wurtzite ZnS in P63mc, started as wurtzite
functional: HSEsol
calculated direct band gap: 3.393 eV
lab value: band gap 3.91 eV (2H, 2 K, gap at Gamma)

tetragonal Cu1 In1 Ti2 in I4/mmm
functional: PBEsol
bulk modulus K: 123 GPa

TiTaGe2 in P4/mmm
functional: LAK
remark: doubtful: it includes the strain energy of another functional's geometry
ΔHf: -0.1 eV per atom

TiMo2Al in P4/mmm
functional: r2SCAN
300 K lattice-scattering resistivity in the basal plane: 40.40 μΩ cm
c-axis resistivity due to electron-phonon scattering at 300 K: 9.205 μΩ cm
electron-phonon coupling strength λ: 0.387
electron MFP at 300 K: 6.297 nm